Computed values

compound  space group  case  theory  remark  surface formation energy [J m⁻²]
calcium ruthenium nickel silicide CaRuNiSi2  I-4m2, #119  (100) face, 7.9 Å film  r2SCAN  -  1.81
rubidium thallium sulfide RbTlS  P3m1, #156  (11-20) face, 8.6 Å film  r²SCAN+D3(BJ)-ATM  -  0.29
Cu-Al compound CuAl5  Pmmm, #47  (110) face, 9.0 Å film  EAM (force field)  -  0.94
gold tin antimonide Au2SnSb  R3m, #160  (11-20) face, 6.2 Å film  PBEsol  -  0.60
ScSeS  P-1  (100) surface, 11.2 Å film  r2SCAN  -  0.69
GaAlS2Se (010) surface  Cm, #8  9.3 Å film  r2SCAN  doubtful: the cells may differ in a second way, such as a distortion that only some of them made, so their differences needn't come from the stated change  0.48
NaO3Cl  P213  (001) surface, 9.9 Å film  HISS  doubtful: it includes the strain energy of another functional's geometry  0.14
In-Sn compound InSn5  Cmmm, #65  (010) face, 21.6 Å film  r2SCAN  doubtful  0.41
Cd2OTe (110) surface  I-42d, #122  6.1 Å film  r2SCAN  -  0.44
Pd-Ag-Al compound Pd2Ag2Al  I4/mmm, #139  (110) face, 6.1 Å film  HSEsol  doubtful: it includes the strain energy of another functional's geometry  1.35
gold antimonide AuSb  Pnma, #62  (100) face, 12.3 Å film  r2SCAN  doubtful  0.73
francium copper oxide FrCuO2  Cmcm, #63  (100) face, 11.0 Å film  r2SCAN  -  0.20